Formula; Space group; System; Functional; Remark; Result
gaseous MnO2F; -; name: fluorodioxomanganese; binary-encounter-Bethe (BEB) theory on Hartree-Fock orbitals with an ωB97M-V threshold; "not checked against measurements; its ionization threshold is unsure; Hartree-Fock's electronic state may differ from DFT's; a ground state's spin is unsure"; "total cross section for ionization by electron impact at 12 eV 0.00399 Å²; total cross section for ionization by electron impact at 15 eV 0.0860 Å²; total cross section for ionization by electron impact at 20 eV 0.743 Å²; total cross section for ionization by electron impact at 30 eV 2.48 Å²; total cross section for ionization by electron impact at 50 eV 4.43 Å²; total cross section for ionization by electron impact at 70 eV 5.29 Å²"
NH₃ on Co(0001)-(1×1)-H with H in fcc hollow sites; -; molecularly adsorbed at 1.19 per nm²; r²SCAN+rVV10; -; "net atoms-in-molecules (Bader) charge on the adsorbate 0.10 e; ΔΦ -1.10 eV; adsorbate magnetic moment, Hirshfeld spin analysis, magnitude 0.03 μ_B"
initially bare m-HfO₂(-111) at an oxygen replacement density of 3.1 nm⁻², with 2 Br taking the place of each O; -; 1.31 nm² supercell; r²SCAN+rVV10; from a provisional projection; "initial-state average ICOHP of the back bonds to O left unbroken, for surface Hf that gains 1 added Br neighbors -4.43 eV; ⟨ICOHP⟩ of intact Hf–O backbonds, after modification, surface Hf with 1 added Br -4.54 eV"
SiH₂(GeH₃)–GeH₃ + H2O (aqueous Si–Ge cleavage assisted by HF, SiGe cluster model); -; extra explicit H2O: 3, etchant: 1 mol/L, pathway: direct, no adduct; r²SCAN-D4/SMD//B3LYP-D4; "this method missed its lab check; ωB97M-V's barriers for Ge and SiGe are far above those from measured etch rates"; "ΔG‡ at 25 °C (maximum rise in G from the reactants or any prior minimum) 117.5 kJ mol⁻¹; log10(k_Eyring/s⁻¹) per bond at 25 °C with 1 mol/L etchant -7.8"
pair of neutral Rh and Ba atoms in vacuum; -; lowest state found, impact parameter b = 0, vs. E_cm; scalar-relativistic PBE0; not checked against measurements; "classical turning point at 1000 eV 0.720 angstrom; classical turning point at 3000 eV 0.521 angstrom"
monoclinic ZrO₂(-111), hydroxylated (4.5 bridging OH per nm²); -; "reaction C3H9OSi* + H2 → C3H10OSi + H* at a full inhibitor layer of (dimethylamino)trimethylsilane (bound by SiMe3(NMe2) + H* → SiC3H9* + C2H7N; 3.0 per nm²), surface cell area 1.33 nm²"; optB88-vdW//r²SCAN+rVV10; "r2SCAN+rVV10 missed its lab check on layers' densities and losses; a higher saddle may lie on the way; a lower path may exist"; "activation barrier relative to the adsorbed state 1.25 eV; saddle-point energy relative to the isolated reactants 1.19 eV"
gaseous Fe(acnac)2; -; acnac: 4-methylamino-3-penten-2-onato; PBE0-D3(BJ); -; "magnitude of the dipole moment 2.91 D; energy of the highest occupied molecular orbital -5.03 eV; calculated HOMO–LUMO gap 4.38 eV; vibrational zero-point energy 804.4 kJ mol⁻¹; entropy at 298 K and standard pressure 631 J/(mol K); harmonic wavenumber of the strongest infrared band 1569 cm⁻¹"
InGaZnO₄; P2/m, #10; Sn atom occupying a Ga lattice site neighboring a H interstitial, cation-ordered cell, M = 1 μB at charge +1, M = 0 μB at charge 0, metastable structure in charge state +1; DD-r²SCAN; "one charge is never the lowest (negative U); the pair isn't bound at some charges; one vibration describes it poorly; such values missed their lab check"; "Huang–Rhys factor in charge state +1, starting from the geometry of charge state 0 44; effective vibrational energy ħΩ of the charge +1 state along the +1/0 configuration coordinate 25 meV; Huang–Rhys factor in charge state 0, starting from the geometry of charge state +1 51; effective vibrational energy ħΩ of the charge 0 state along the +1/0 configuration coordinate 33 meV; emission linewidth at 0 K for hole capture by the 0 charge state 0.44 eV"
Cu(110) + 8.4 N/nm² (adsorbed on the bare surface); -; reaction N(g) → N(surface), 0.72 nm² supercell; r²SCAN+rVV10; "this method missed its lab check; a rebuilt layer, which a real surface needn't reach"; average reaction energy from zero to this coverage -4.40 eV
charge-compensated La-doped tetragonal ZrO₂ (P42/nmc) with La on 12.5% of cation sites and vacancies on 3.12% of O sites; -; epitaxially strained to the (001) plane of the polar phase at +2% biaxial strain, in its own lowest-energy orientation, single Zr₂₈La₄O₆₂ SQS; r²SCAN+rVV10; the tetragonal cell is distorted, and is tetragonal only on average; "ρ 5.914 g cm⁻³; effective polar phonon frequency 252 cm⁻¹"
aqueous reaction Si(NHSiH₃)₂(NH₂)-NH₂ + OH⁻ (Si–N scission, SiN_x cluster model); -; 3 additional explicit water molecules, 1 M etchant, associative mechanism; ωB97M-V/SMD//B3LYP-D4; "this method missed its lab check; in ωB97M-V/SMD it lies below a neighboring minimum, so is no barrier from that side"; "TS2 free energy referenced to the free reactants (H-transfer step, T = 25 °C) 38.5 kJ mol⁻¹; TS3 free energy vs. free reactants (Si-N bond rupture, 25 °C) 12.3 kJ mol⁻¹"
gas-phase reaction SbMe2(OiPr) → SbMe2 + OiPr; -; -; a collision-limit estimate on PBE0-D3(BJ); not checked against measurements; "upper-bound log10 k(p→∞) at 200 °C, with k in s⁻¹ -12.0; upper-bound log10 k(p→∞) at 300 °C, with k in s⁻¹ -6.5; upper-bound log10 k(p→∞) at 400 °C, with k in s⁻¹ -2.7"
gas-phase reaction Se(NEt2)2 → SeH(NEt2) + EtN=CHMe; -; -; r²SCAN-D4//PBE0-D3(BJ); not checked against measurements; enthalpy of activation at 298 K (one step) 160.6 kJ mol⁻¹
bare W(110); -; inhibitor layer of (diethylamino)trimethylsilane (bound by SiMe3(NEt2) → SiC7H18N* + ½ H2), 1.48 nm² cell, 0.7 molecules per nm²; r²SCAN+rVV10; -; "covered area fraction (van der Waals spheres) 0.33; largest pinhole diameter 7.0 angstrom; mean height of the topmost atoms of the molecules above the surface 5.4 angstrom"
Ir(CH₂CHCH₂)₂* + O* → Ir(CH₂CHCH₂)* + CH₂CH(CH₂)O* on Ir(111); -; -; r²SCAN+rVV10//rev-vdW-DF2; "the same calculation in rev-vdW-DF2 missed its lab check; the barrier may be far too high, as the path may not begin at the reactant's lowest pose; only an estimate, as no saddle converged"; ΔE‡ from the separately adsorbed reactants 2.00 eV
amorphous indium gallium oxide with an atomic In:Ga ratio of 1:1; -; Ga atom (bonded to 4 O at 1.84 to 1.85 Å), melt-quench model no. 3, without defects; r2SCAN; "such values missed their lab check; a learned potential made the glass"; "NQCC C_Q for Ga-71 -12.2 MHz; asymmetry parameter of the nuclear quadrupole interaction 0.47"
Mo; Im-3m, #229; substitutional-interstitial Ti-N pair (Ti on the Mo site), 108-atom host supercell; RPBE on rescaled r²SCAN geometries; "not checked against measurements; the interaction reaches far, so further shells and periodic images may matter; only an order of magnitude, with no vibrational entropy"; "equilibrium log₁₀[c_pair/(c_1 c_2)] in dilute solution at 100 °C (c_1 and c_2 for unpaired atoms, all concentrations per host atom) 7.2; equilibrium log₁₀[c_pair/(c_1 c_2)] in dilute solution at 400 °C (c_1 and c_2 for unpaired atoms, all concentrations per host atom) 4.3"
4H-SiC; -; Cu atom occupying a Si lattice site, 4H polytype, charge -2, spin 1/2, on the hexagonal site of Si, about Cs symmetry, nucleus: Si with 4 C at 1.81 to 1.91 Å, 3.06 Å from the atom with the most spin, mean of 2 alike; HSE06; the isotropic part lacks core polarization; "isotropic ²⁹Si hyperfine parameter A_iso -10.2 MHz; ²⁹Si dipolar hyperfine coupling T (A∥ = a_iso + 2T) -0.78 MHz"
Si(100)-(2×1) with H-Si-Si-H surface dimers (one H per dimer atom); -; reaction Si-H* + Si2Cl6 → Si-Cl* + SiH(SiCl3)Cl2, surface cell area 1.18 nm²; ωB97M-V//r²SCAN+rVV10; not checked against measurements; "energy change of reaction from isolated reactants to adsorbed products -0.49 eV; overall energy change of reaction from isolated reactants to isolated products 0.01 eV; by-product desorption energy 0.50 eV"
Ba-doped antipolar orthorhombic Pbca Hf₀.₅Zr₀.₅O₂ with 9.38% Ba on the cation sites and 4.69% charge-compensating O vacancies on the O sites; -; no applied stress, one SQS realization with cell contents Zr₁₅Hf₁₄Ba₃O₆₁; PBEsol; not checked against measurements; "shortest axis of the pseudocubic unit cell 5.072 angstrom; intermediate pseudocubic lattice constant 5.141 angstrom; longest pseudocubic axis 5.271 angstrom"
interstitial H in amorphous Ga-Zn oxide (Ga:Zn = 5:1); -; 174-atom sample no. 4; r²SCAN + transition-state theory; "a learned potential made the glass; the activation energy is too high, to judge by measurements"; "base-10 logarithm of the defect diffusivity in cm²/s at 100 °C, Fermi energy at the conduction band edge, with trapping at charge -1 -21.5; base-10 logarithm of the defect diffusivity in cm²/s at 200 °C, Fermi energy at the conduction band edge, with trapping at charge -1 -17.1; base-10 logarithm of the defect diffusivity in cm²/s at 300 °C, Fermi energy at the conduction band edge, with trapping at charge -1 -14.2; base-10 logarithm of the defect diffusivity in cm²/s at 400 °C, Fermi energy at the conduction band edge, with trapping at charge -1 -12.2"
the reactant complex of the gas-phase oxidative addition MoI4 + SiH4 → MoH(SiH3)I4; -; triplet; PBE0-D3(BJ)//ωB97X-D3(BJ); not checked against measurements; H − H(separated reactants) at 298 K -6.9 kJ mol⁻¹
gaseous V(SiMe3)Cl3; -; -; PBE0-D3(BJ); -; "d_V-Si (central atom-ligand bond) 2.497 angstrom; shortest V-Cl bond length (center to ligand) 2.131 angstrom; longest V-Cl bond length, centre to ligand 2.151 angstrom; partial charge on the central V from IAO population analysis 1.00 e; Bader partial charge on the V centre 1.43 e"
amorphous In-Zn oxide (In:Zn = 1:5); -; "O atom (bonded to 3 Zn; 2.81 Å from the defect) at an O vacancy (charge +2; the missing O was bonded to 4 Zn; nearest metals Zn at 2.1 Å, Zn at 2.5 Å, Zn at 2.6 Å, Zn at 2.7 Å and Zn at 3.7 Å)"; r2SCAN; "such values missed their lab check; a learned potential made the glass; includes a lasting rearrangement of the glass"; "oxygen-17 quadrupolar coupling C_Q 2.52 MHz; asymmetry parameter of the nuclear quadrupole interaction 0.47"